Task: estimate the the Boltzmann equation for a metal (on r2SCAN's electron-phonon coupling, with PBEsol's spin-orbit correction) result for LuMgAg (P-62m).
Answer: mean free path of electrons at 300 K in r2SCAN, with any correction for spin-orbit coupling 5.9 nm, phonon-limited resistivity at 300 K in r2SCAN, with any correction for spin-orbit coupling 26.60 μΩ cm, resistivity at 300 K of a square wire 8 nm wide in r2SCAN, with any correction for spin-orbit coupling 24.5 μΩ cm, Drude lifetime of the electrons at 300 K 9.4 fs, ratio of the highest to the lowest resistivity by direction in r2SCAN, with any correction for spin-orbit coupling 1.77 and phonon-limited resistivity at 300 K along the best direction in r2SCAN, with any correction for spin-orbit coupling 18.89 μΩ cm

Task: estimate the PBEsol, from the optical spectrum result for GaHf$_{3}$O (Cmcm, No. 63) (wavelength: 555, thickness: 200).
Answer: plasma energy of the free electrons 3.66 eV

Q: What does DEVSIM and ngspice, from AMSET on r2SCAN's bands give for SnSe2 (Fd-3m) (level: amset, length: 16, thickness: 5, oxide: 1, gates: 2, supply: 0.7, off: -8) (remark: with a gap too narrow to bar tunnelling)?
A: The delay of one stage of the ring is 11.1 ps and the energy that one stage of the ring takes in a cycle is 3.91 fJ.

Task: estimate the Boltzmann equation in r2SCAN+rVV10 result for MnRa$_{2}$S$_{3}$ (Pnma, No. 62) (remark: without scattering by spins).
Answer: ratio of the best direction's lattice thermal conductivity to the worst's at 300 K by the Boltzmann equation in r2SCAN 1.57, lattice thermal conductivity in its worst direction at 300 K by the Boltzmann equation in r2SCAN 1.88 W/(m K) and mean lattice thermal conductivity in r2SCAN with dispersion forces at 300 K 2.28 W/(m K)